First-principles data

r2SCAN meta-GGA predicts that Ba2CaPt4Ga3 [P-4m2, tetragonal] has a states at the Fermi level of 0.51 per eV per atom. r2SCAN meta-GGA gives Cr4MnAl [P4/mmm, tetragonal] a states at the Fermi level of 0.43 per eV per atom. r2SCAN meta-GGA predicts that Ti5Sn3Se [P6_3/mcm, hexagonal] has a states at the Fermi level of 0.55 per eV per atom. r2SCAN meta-GGA predicts that Fe3Rh2Ir4 [C2/m] has a states at the Fermi level of 0.69 per eV per atom. r2SCAN meta-GGA predicts that Ca2Zn12Ga5 [R-3m] has a states at the Fermi level of 0.20 per eV per atom. r2SCAN meta-GGA gives Nd2Ni2In [P4/mbm] a states at the Fermi level of 0.64 per eV per atom. r2SCAN meta-GGA predicts that Y4Mg3 [I4/mmm, tetragonal] has a states at the Fermi level of 0.64 per eV per atom. r2SCAN meta-GGA gives Y2Ti4Si3N3 [C2/c] a states at the Fermi level of 0.45 per eV per atom.